DFT results

We ran PET-OMat-S (machine-learned potential) on NaSbTe2 (R3m) and found that its single-crystal elastic constant C44 is 7.13 GPa, its Poisson's ratio (Voigt–Reuss–Hill average) is 0.326, its longitudinal acoustic velocity (polycrystalline average) is 2.995 km s⁻¹, its polycrystalline shear wave velocity is 1.521 km s⁻¹ and its Debye temperature from elastic wave velocities is 158.3 K.
We ran PET-OMat-S (machine-learned potential) on BaAuZn2Si (I4mm) and found that its single-crystal elastic constant C44 is 31.84 GPa, its Poisson's ratio (Voigt–Reuss–Hill average) is 0.309, its longitudinal acoustic velocity (polycrystalline average) is 3.507 km s⁻¹, its polycrystalline shear wave velocity is 1.843 km s⁻¹ and its Debye temperature from elastic wave velocities is 218.7 K.
When CaYAgGa (F-43m) is calculated with PBEsol, the single-crystal elastic constant C44 is 42.91 GPa, the intraband plasma frequency ω_p (isotropic average) is 4.587 eV, the mean ρ_0 × λ over crystal directions is 13.02 10⁻¹⁶ Ω m², the Poisson's ratio (Voigt–Reuss–Hill average) is 0.294, the longitudinal acoustic velocity (polycrystalline average) is 4.187 km s⁻¹ and the polycrystalline shear wave velocity is 2.262 km s⁻¹.
We ran PET-OMat-S (machine-learned potential) on ordered Ga0.25Al0.75P0.5Sb0.5 (P-4m2) and found that its single-crystal elastic constant C44 is 44.06 GPa, its Poisson's ratio (Voigt–Reuss–Hill average) is 0.266, its hardness (Vickers, empirical estimate) is 5.101 GPa, its longitudinal acoustic velocity (polycrystalline average) is 5.302 km s⁻¹, its polycrystalline shear wave velocity is 2.992 km s⁻¹ and its Debye temperature from elastic wave velocities is 338.5 K.
When ordered Cd0.2Zn0.8Se0.8Te0.2 (R3m) is calculated with Stillinger-Weber (force field), the single-crystal elastic constant C44 is 22.73 GPa, the Poisson's ratio (Voigt–Reuss–Hill average) is 0.314, the longitudinal acoustic velocity (polycrystalline average) is 4.413 km s⁻¹, the polycrystalline shear wave velocity is 2.297 km s⁻¹ and the Debye temperature from elastic wave velocities is 262.5 K.
We ran PET-OMat-S (machine-learned potential) on CdGaAsSe (R3m) and found that its single-crystal elastic constant C44 is 22.13 GPa, its Poisson's ratio (Voigt–Reuss–Hill average) is 0.286, its longitudinal acoustic velocity (polycrystalline average) is 3.962 km s⁻¹, its polycrystalline shear wave velocity is 2.167 km s⁻¹ and its Debye temperature from elastic wave velocities is 240.9 K.
We ran PET-OMat-S (machine-learned potential) on MoCuAl2 (P4/mmm) and found that its single-crystal elastic constant C44 is 101.8 GPa, its Poisson's ratio (Voigt–Reuss–Hill average) is 0.279, its longitudinal acoustic velocity (polycrystalline average) is 6.290 km s⁻¹, its polycrystalline shear wave velocity is 3.484 km s⁻¹ and its Debye temperature from elastic wave velocities is 478.0 K.
We ran PET-OMAD-S+D3(BJ) (machine-learned potential) on AlB2N2P (I-4m2) and found that its single-crystal elastic constant C44 is 192.1 GPa, its Poisson's ratio (Voigt–Reuss–Hill average) is 0.193, its hardness (Vickers, empirical estimate) is 24.45 GPa, its longitudinal acoustic velocity (polycrystalline average) is 11.46 km s⁻¹, its polycrystalline shear wave velocity is 7.066 km s⁻¹ and its Debye temperature from elastic wave velocities is 1108 K.
We ran r2SCAN on La2PAs (R-3m) and found that its single-crystal elastic constant C44 is 56.76 GPa, its Poisson's ratio (Voigt–Reuss–Hill average) is 0.240, its longitudinal acoustic velocity (polycrystalline average) is 4.916 km s⁻¹, its polycrystalline shear wave velocity is 2.876 km s⁻¹ and its Debye temperature from elastic wave velocities is 309.7 K.
When MgYAu2Zn2 (P-3m1) is calculated with PET-OMAD-S (machine-learned potential), the single-crystal elastic constant C44 is 30.56 GPa, the Poisson's ratio (Voigt–Reuss–Hill average) is 0.325, the longitudinal acoustic velocity (polycrystalline average) is 3.739 km s⁻¹, the polycrystalline shear wave velocity is 1.902 km s⁻¹ and the Debye temperature from elastic wave velocities is 240.3 K.
We ran SevenNet-0 (machine-learned potential) on Ca2ScTaO6 (R-3) and found that its single-crystal elastic constant C44 is 31.57 GPa and its Poisson's ratio (Voigt–Reuss–Hill average) is 0.344.
When NbVW2 (F-43m) is calculated with PBEsol, the single-crystal elastic constant C44 is 57.78 GPa, the intraband plasma frequency ω_p (isotropic average) is 7.639 eV, the mean ρ_0 × λ over crystal directions is 6.331 10⁻¹⁶ Ω m², the Poisson's ratio (Voigt–Reuss–Hill average) is 0.366, the longitudinal acoustic velocity (polycrystalline average) is 5.057 km s⁻¹ and the polycrystalline shear wave velocity is 2.322 km s⁻¹.
We ran SevenNet-0 (machine-learned potential) on Na5Ga2 (R-3m) and found that its single-crystal elastic constant C44 is 3.45 GPa and its Poisson's ratio (Voigt–Reuss–Hill average) is 0.349.
We ran PET-OMat-S (machine-learned potential) on Cd3Sn3S4Se2 (P3m1) and found that its single-crystal elastic constant C44 is 21.43 GPa, its Poisson's ratio (Voigt–Reuss–Hill average) is 0.340, its longitudinal acoustic velocity (polycrystalline average) is 3.825 km s⁻¹, its polycrystalline shear wave velocity is 1.885 km s⁻¹ and its Debye temperature from elastic wave velocities is 219.0 K.
We ran PET-MAD-S 1.6 (machine-learned potential) on NaLaTe2 (R3m) and found that its single-crystal elastic constant C44 is 2.98 GPa, its Poisson's ratio (Voigt–Reuss–Hill average) is 0.358, its longitudinal acoustic velocity (polycrystalline average) is 2.895 km s⁻¹, its polycrystalline shear wave velocity is 1.363 km s⁻¹ and its Debye temperature from elastic wave velocities is 138.6 K.
When Hf2Ti3NbN6 (P-6m2) is calculated with PET-OMAD-S (machine-learned potential), the single-crystal elastic constant C44 is 116.8 GPa, the Poisson's ratio (Voigt–Reuss–Hill average) is 0.265, the longitudinal acoustic velocity (polycrystalline average) is 6.968 km s⁻¹, the polycrystalline shear wave velocity is 3.939 km s⁻¹ and the Debye temperature from elastic wave velocities is 602.1 K.
When Mg2Zn3Al (R-3m) is calculated with PET-MAD-S 1.6 (machine-learned potential), the single-crystal elastic constant C44 is 21.85 GPa, the Poisson's ratio (Voigt–Reuss–Hill average) is 0.333, the longitudinal acoustic velocity (polycrystalline average) is 4.559 km s⁻¹, the polycrystalline shear wave velocity is 2.279 km s⁻¹ and the Debye temperature from elastic wave velocities is 298.9 K.
We ran PBEsol on ScPdCuSn (F-43m) and found that its single-crystal elastic constant C44 is 67.46 GPa, its intraband plasma frequency ω_p (isotropic average) is 4.266 eV, its mean ρ_0 × λ over crystal directions is 15.58 10⁻¹⁶ Ω m² and its Poisson's ratio (Voigt–Reuss–Hill average) is 0.384.
We ran PET-MAD-S 1.6 (machine-learned potential) on RbY2TlSe4 (P-6m2) and found that its single-crystal elastic constant C44 is 21.85 GPa, its Poisson's ratio (Voigt–Reuss–Hill average) is 0.243, its longitudinal acoustic velocity (polycrystalline average) is 3.599 km s⁻¹, its polycrystalline shear wave velocity is 2.097 km s⁻¹ and its Debye temperature from elastic wave velocities is 222.9 K.
When ordered AlP0.875As0.125 (P3m1) is calculated with PET-OMat-S (machine-learned potential), the single-crystal elastic constant C44 is 38.46 GPa, the Poisson's ratio (Voigt–Reuss–Hill average) is 0.261, the hardness (Vickers, empirical estimate) is 6.852 GPa, the longitudinal acoustic velocity (polycrystalline average) is 7.510 km s⁻¹, the polycrystalline shear wave velocity is 4.273 km s⁻¹ and the Debye temperature from elastic wave velocities is 511.0 K.
We ran PET-MAD-S 1.6 (machine-learned potential) on CaTiPt2Al (I-4m2) and found that its single-crystal elastic constant C44 is 40.47 GPa, its Poisson's ratio (Voigt–Reuss–Hill average) is 0.341, its longitudinal acoustic velocity (polycrystalline average) is 4.238 km s⁻¹, its polycrystalline shear wave velocity is 2.083 km s⁻¹ and its Debye temperature from elastic wave velocities is 259.4 K.
We ran PET-MAD-S 1.6 (machine-learned potential) on Mg6BeSe3Te4 (R3m) and found that its single-crystal elastic constant C44 is 13.04 GPa, its Poisson's ratio (Voigt–Reuss–Hill average) is 0.328, its longitudinal acoustic velocity (polycrystalline average) is 4.136 km s⁻¹, its polycrystalline shear wave velocity is 2.092 km s⁻¹ and its Debye temperature from elastic wave velocities is 227.6 K.
We ran HSE06 on MgZnGa (F-43m) and found that its single-crystal elastic constant C44 is 31.36 GPa, its Poisson's ratio (Voigt–Reuss–Hill average) is 0.285, its longitudinal acoustic velocity (polycrystalline average) is 4.378 km s⁻¹, its polycrystalline shear wave velocity is 2.401 km s⁻¹ and its Debye temperature from elastic wave velocities is 296.5 K.
We ran MACE-MPA-0 (machine-learned potential) on Ti4Zn (I4/mmm) and found that its single-crystal elastic constant C44 is 76.04 GPa, its Poisson's ratio (Voigt–Reuss–Hill average) is 0.338, its longitudinal acoustic velocity (polycrystalline average) is 5.816 km s⁻¹, its polycrystalline shear wave velocity is 2.881 km s⁻¹ and its Debye temperature from elastic wave velocities is 377.0 K.
We ran PBEsol on Y2CuGa (Fm-3m) and found that its single-crystal elastic constant C44 is 43.51 GPa, its Poisson's ratio (Voigt–Reuss–Hill average) is 0.290, its longitudinal acoustic velocity (polycrystalline average) is 4.514 km s⁻¹, its polycrystalline shear wave velocity is 2.454 km s⁻¹ and its Debye temperature from elastic wave velocities is 294.2 K.
When Ru4RhPt (P-6m2) is calculated with PET-MAD-S 1.6 (machine-learned potential), the single-crystal elastic constant C44 is 103.1 GPa, the Poisson's ratio (Voigt–Reuss–Hill average) is 0.301, the longitudinal acoustic velocity (polycrystalline average) is 5.613 km s⁻¹, the polycrystalline shear wave velocity is 2.993 km s⁻¹ and the Debye temperature from elastic wave velocities is 414.5 K.
When ordered MgIn1.5Ga0.5O4 (R-3m) is calculated with PET-OMAD-S (machine-learned potential), the single-crystal elastic constant C44 is 54.48 GPa, the Poisson's ratio (Voigt–Reuss–Hill average) is 0.325, the longitudinal acoustic velocity (polycrystalline average) is 6.204 km s⁻¹, the polycrystalline shear wave velocity is 3.158 km s⁻¹ and the Debye temperature from elastic wave velocities is 457.1 K.
When TiW2Al2 (P4/mbm) is calculated with MACE-MPA-0 (machine-learned potential), the single-crystal elastic constant C44 is 155.8 GPa, the Poisson's ratio (Voigt–Reuss–Hill average) is 0.301, the longitudinal acoustic velocity (polycrystalline average) is 6.398 km s⁻¹, the polycrystalline shear wave velocity is 3.412 km s⁻¹ and the Debye temperature from elastic wave velocities is 456.9 K.
We ran SevenNet-0 (machine-learned potential) on HfZrMoAu (P4mm) (remark: doubtful: it relaxed to a cell whose proportions differ from the given one's by over 8%) and found that its single-crystal elastic constant C44 is 21.89 GPa, its Poisson's ratio (Voigt–Reuss–Hill average) is 0.427, its longitudinal acoustic velocity (polycrystalline average) is 4.032 km s⁻¹, its polycrystalline shear wave velocity is 1.436 km s⁻¹ and its Debye temperature from elastic wave velocities is 180.4 K.
When CaCo2Si2N (I4/mmm) is calculated with MACE-MPA-0 (machine-learned potential), the single-crystal elastic constant C44 is 70.06 GPa, the Poisson's ratio (Voigt–Reuss–Hill average) is 0.289, the longitudinal acoustic velocity (polycrystalline average) is 6.747 km s⁻¹, the polycrystalline shear wave velocity is 3.677 km s⁻¹ and the Debye temperature from elastic wave velocities is 513.4 K.
We ran MACE-MPA-0 (machine-learned potential) on CaMgZn2Al (I-4m2) and found that its single-crystal elastic constant C44 is 30.35 GPa, its Poisson's ratio (Voigt–Reuss–Hill average) is 0.294, its longitudinal acoustic velocity (polycrystalline average) is 4.754 km s⁻¹, its polycrystalline shear wave velocity is 2.566 km s⁻¹ and its Debye temperature from elastic wave velocities is 309.0 K.
We ran HISS on K2BaW2O8 (R-3m) and found that its single-crystal elastic constant C44 is 9.40 GPa, its highest phonon frequency at q = 0 for the cell used in the calculation is 1003 1/cm, its Poisson's ratio (Voigt–Reuss–Hill average) is 0.341, its longitudinal acoustic velocity (polycrystalline average) is 3.225 km s⁻¹, its polycrystalline shear wave velocity is 1.585 km s⁻¹ and its Debye temperature from elastic wave velocities is 203.9 K.